Computed values

With r²SCAN+rVV10, we obtain for orthorhombic GaSmSb₂ [#20] a spectral reflectance R(λ) at 450 nm of 51 %, a spectral reflectance R(λ) at 550 nm of 50 %, a spectral reflectance R(λ) at 633 nm of 51 % and a spectral reflectance R(λ) at 650 nm of 53 %.
Calculations on cubic ZnCo₂Hf [#225] with r²SCAN yield a spectral reflectance R(λ) at 450 nm of 52 %, a spectral reflectance R(λ) at 550 nm of 50 %, a spectral reflectance R(λ) at 633 nm of 54 % and a spectral reflectance R(λ) at 650 nm of 54 %.
Calculations on hexagonal ZnBaSi [#194] with r²SCAN yield a spectral reflectance R(λ) at 450 nm of 33 %, a spectral reflectance R(λ) at 550 nm of 32 %, a spectral reflectance R(λ) at 633 nm of 40 % and a spectral reflectance R(λ) at 650 nm of 41 %.
With r²SCAN, we obtain for monoclinic Cu₂Ni₃Ti₂ [#12] a spectral reflectance R(λ) at 450 nm of 55 %, a spectral reflectance R(λ) at 550 nm of 58 %, a spectral reflectance R(λ) at 633 nm of 56 % and a spectral reflectance R(λ) at 650 nm of 56 %.
Calculations on orthorhombic PdBa₂Ge [#38] with r²SCAN yield a spectral reflectance R(λ) at 450 nm of 42 %, a spectral reflectance R(λ) at 550 nm of 43 %, a spectral reflectance R(λ) at 633 nm of 40 % and a spectral reflectance R(λ) at 650 nm of 39 %.
Calculations on orthorhombic PdNi₂As [#63] with r²SCAN yield a spectral reflectance R(λ) at 450 nm of 45 %, a spectral reflectance R(λ) at 550 nm of 51 %, a spectral reflectance R(λ) at 633 nm of 55 % and a spectral reflectance R(λ) at 650 nm of 56 %.
Calculations on orthorhombic Zr₃BN [#63] with r²SCAN yield a spectral reflectance R(λ) at 450 nm of 47 %, a spectral reflectance R(λ) at 550 nm of 48 %, a spectral reflectance R(λ) at 633 nm of 47 % and a spectral reflectance R(λ) at 650 nm of 47 %.
Calculations on orthorhombic Nb₂HfC₃ [#71] with r²SCAN yield a spectral reflectance R(λ) at 450 nm of 31 %, a spectral reflectance R(λ) at 550 nm of 31 %, a spectral reflectance R(λ) at 633 nm of 39 % and a spectral reflectance R(λ) at 650 nm of 42 %.
Calculations on orthorhombic Sn₂CuPr [#63] with r²SCAN yield a spectral reflectance R(λ) at 450 nm of 54 %, a spectral reflectance R(λ) at 550 nm of 57 %, a spectral reflectance R(λ) at 633 nm of 60 % and a spectral reflectance R(λ) at 650 nm of 60 %.
Calculations on cubic Zn₂₄Mg₅ [#217] with r²SCAN yield a spectral reflectance R(λ) at 450 nm of 81 %, a spectral reflectance R(λ) at 550 nm of 81 %, a spectral reflectance R(λ) at 633 nm of 81 % and a spectral reflectance R(λ) at 650 nm of 81 %.
With r²SCAN+rVV10, we obtain for orthorhombic Pb₂LiSbSe₄ [#74] a spectral reflectance R(λ) at 450 nm of 56 %, a spectral reflectance R(λ) at 550 nm of 55 %, a spectral reflectance R(λ) at 633 nm of 56 % and a spectral reflectance R(λ) at 650 nm of 56 %.
With r²SCAN, we obtain for orthorhombic SnGa₃Mg [#59] a spectral reflectance R(λ) at 450 nm of 83 %, a spectral reflectance R(λ) at 550 nm of 81 %, a spectral reflectance R(λ) at 633 nm of 78 % and a spectral reflectance R(λ) at 650 nm of 78 %.
With r²SCAN, we obtain for monoclinic ScYCa₂Se₄ [#10] a spectral reflectance R(λ) at 450 nm of 10 %, a spectral reflectance R(λ) at 550 nm of 7 %, a spectral reflectance R(λ) at 633 nm of 18 % and a spectral reflectance R(λ) at 650 nm of 22 %.
With r²SCAN, we obtain for orthorhombic Ga₂Zn₃Ag₇ [#69] a spectral reflectance R(λ) at 450 nm of 80 %, a spectral reflectance R(λ) at 550 nm of 80 %, a spectral reflectance R(λ) at 633 nm of 79 % and a spectral reflectance R(λ) at 650 nm of 80 %.
Calculations on tetragonal Mo₂Nb₃Hf [#123] with r²SCAN yield a spectral reflectance R(λ) at 450 nm of 57 %, a spectral reflectance R(λ) at 550 nm of 63 %, a spectral reflectance R(λ) at 633 nm of 64 % and a spectral reflectance R(λ) at 650 nm of 64 %.
Calculations on orthorhombic La₃Ge₃Si [#44] with r²SCAN yield a spectral reflectance R(λ) at 450 nm of 43 %, a spectral reflectance R(λ) at 550 nm of 41 %, a spectral reflectance R(λ) at 633 nm of 44 % and a spectral reflectance R(λ) at 650 nm of 45 %.